Calculations on an O atom (bonded to 2 In and 1 Ga; to 2 In, 1 Ga and 1 Zn without the defect; 2.71 Å from the defect) at interstitial H (charge -1; as H on metal; nearest metals Zn at 1.6 Å, In at 2.0 Å, Zn at 2.7 Å, Zn at 2.8 Å and Zn at 3.1 Å) in non-crystalline In–Ga–Zn oxide with [In]:[Ga]:[Zn] = 4:2:3 with HSE06 on r2SCAN geometries (remark: such values missed their lab check; a learned potential made the glass; usually not the lowest form at this charge; includes a lasting rearrangement of the glass; the sign means little, as η is near 1) yield a nuclear quadrupole coupling constant C_Q of ¹⁷O of 4.13 MHz. With r2SCAN molecular dynamics, we obtain for the recoil ejection of MoH from the surface of initially bare Mo(110), then modified (added H: 3.6 per nm²) (kick along the outward normal to the group MoH as a whole with ligands that it shared with its neighbours, which has 10 Mo-Mo and 2 H-Mo bonds to the surface and whose Mo lies 1.07 Å below the highest atom, 0.84 nm² cell at 0 K, one trajectory after a recoil of 8.011 eV, the departing fragment being the kicked atoms with any ligands that hung on them, less any that have broken away) a force opposing the fragment's departure at 13.99 fs of 2.93 eV/Å, a force opposing the fragment's departure at 27.19 fs of 2.24 eV/Å, a force opposing the fragment's departure at 42.59 fs of 2.63 eV/Å, a force opposing the fragment's departure at 62.39 fs of 2.36 eV/Å, a force opposing the fragment's departure at 82.19 fs of 1.73 eV/Å and a force opposing the fragment's departure at 108.59 fs of 1.20 eV/Å.